r2SCAN+rVV10 predicts that the reaction O-H* + Ti(OMe)4 → O-Ti(OMe)3* + MeOH (first ligand exchange) on α-cristobalite SiO2(101) with 4.9 single silanols per nm² (1.63 nm² cell) has a computed thin-slab Eg including surface states prior to reaction of 6.71 eV, a computed transition-state bandgap of the thin slab with surface states included of 4.30 eV and a computed E_LUMO − E_HOMO of the thin slab after the step (surface states counted, any volatile product removed) of 4.53 eV.
HSE06-D3(BJ)//r2SCAN+rVV10 gives the reaction Si(SiH3)4(g) + H* → Si(SiH3)3* + SiH4(g) (exchange with a surface group; the two bonds swap partners) at a surface Si atom on H/Si(110) (1.25 nm² supercell) (remark: its k-points omit Γ, so the gap may be too wide) a computed thin-slab Eg including surface states prior to reaction of 2.51 eV, a vacuum-aligned highest occupied eigenvalue of the initial slab of -5.54 eV, a lowest unoccupied energy level of the starting slab with respect to vacuum of -3.03 eV, a computed E_LUMO − E_HOMO of the thin slab after the step (surface states counted, any volatile product removed) of 2.49 eV, a vacuum-aligned highest occupied eigenvalue of the slab in the final state without any gas-phase product of -5.73 eV and an energy of the slab's lowest unoccupied state relative to the vacuum level after reaction and removal of any gas-phase product of -3.23 eV.
HSE06-D3(BJ)//r2SCAN+rVV10 gives the etch step (*N)2Si(OH)2 + H2O(g) + H2O(g) → (*N)Si(OH)3 + *NH + H2O(g) (H2O breaking the Si-N back bond, with a second H2O as the proton's relay; once the site has reacted with 1 H2O; the site also has a dative bond to *NH2) on β-Si3N4(0001) with 6.0 OH and 6.0 NH per nm² (1.50 nm² cell) (remark: one edge is a state of the slab's back; the surface is metastable, as it has a lower form) a computed Eg of the thin slab before reaction, surface states included of 5.02 eV, a pre-reaction highest occupied energy level of the slab with respect to vacuum of -7.06 eV and a pre-reaction lowest unoccupied energy level of the slab with respect to vacuum of -2.04 eV.